First-principles data

formula & system & method & remark & log10 of the ratio of the uptake rate on Cu(111) to that on SiO$_2$ at 150 °C & log10 of the ratio of the uptake rate on Cu(111) to that on SiO$_2$ at 250 °C \\
\hline
pristine Cu(111) compared to a-SiO$_2$ with a surface OH density of 4.1 per nm² & initial uptake of tetraisopropoxohafnium after the inhibitor (dimethylamino)trimethylsilane (100 Pa; a full layer wherever it stays), 10 Pa precursor partial pressure & transition-state theory on r2SCAN+rVV10 (no better than guessing on published processes) & this method missed its lab check on sticking probabilities; first steps on ideal surfaces, not a film's selectivity; one patch of a glass that a learned potential made; the slab has a lower form; this approach missed its lab check on selectivity; uptake on Cu(111) may be too high; uptake on SiO2 may be too high & 14.8 & 13.9 \\